Simulation summary

Crystal & Case & Functional & Remark & Result \\
\hline
W/Rh(111) (single adatom, B step, triangular microfacet) & - & r2SCAN+rVV10 & this method missed its lab check on metal adatoms; the adatom is metastable, as it's lower once it enters or rearranges the surface; the slab's magnetism may be an artefact & adsorption energy at the step's foot, from the free atom (negative if bound) -7.555 eV \\
pristine Ru(0001) compared to a-Ta$_{2}$O$_{5}$ with a surface OH density of 4.7 per nm² & initial uptake of bis(ethylcyclopentadienyl)ruthenium after the inhibitor trimethoxy(propyl)silane (100 Pa; a layer with a one-molecule gap in each cell wherever it stays), precursor partial pressure 10 Pa & transition-state theory on optB88-vdW//r2SCAN+rVV10 (no better than guessing on published processes) & r2SCAN+rVV10 missed its lab check on sticking probabilities; first steps on ideal surfaces, not a film's selectivity; one patch of a glass that a learned potential made; the limits are for a further step that takes 1 s or no time; the slab has a lower form; this approach missed its lab check on selectivity; uptake on Ta2O5 is rough & lower limit of log10 of the uptake rate on Ru(0001) over that on Ta2O5 (150 °C) 0.0; upper limit of log10 of the uptake rate on Ru(0001) over that on Ta2O5 (150 °C) 11.2 \\
Ni(111) with adsorbed CH3N(C)CH2CNC & - & rev-vdW-DF2 & - & net Bader charge on the adsorbate -0.88 e; work function change on adsorption (one adsorbate per 0.85 nm²) -1.19 eV; highest harmonic wavenumber of the adsorbate 3046 cm-1 \\
amorphous Si3N4 with 4.3 NH2 and 4.3 NH per nm² & MoCl5 adsorbed on a full inhibitor layer of benzenethiol (bound by PhSH + NH2* → C6H5S* + NH3; 3.4 per nm²), 1.16 nm² cell & rev-vdW-DF2//r2SCAN+rVV10 & not checked against measurements; one patch of a glass that a learned potential made; the slab has a lower form & molecular adsorption energy (negative if bound) -0.54 eV \\